Simulation summary

According to r²SCAN+rVV10, CaIn2Se4(0001) surface [R-3m] has a surface energy per unit area of 0.1 J/m^2. At the r²SCAN+rVV10 level, Ag2HgSiSe3S(110) surface [Cm] shows a surface energy per unit area of 0.4 J/m^2. According to r²SCAN, Gd3Pt(010) surface [Pnma] has a surface energy per unit area of 0.9 J/m^2. According to r²SCAN+U, wolframite-type magnesium molybdate(010) surface [P2/c] has a surface energy per unit area of 0.6 J/m^2. At the r²SCAN level, Sc5SiSe5(20-1) surface [C2/m] shows a surface energy per unit area of 0.6 J/m^2. At the r²SCAN+rVV10 level, the (100) surface of La3In4Ge [I4/mcm] shows a surface energy per unit area of 1.1 J/m^2. At the r²SCAN level, Zr27VTe26(0001) surface [P-6m2] shows a surface energy per unit area of 1.4 J/m^2. At the PBEsol level, Th3P4-type La3Te4(211) surface shows a surface energy per unit area of 0.6 J/m^2.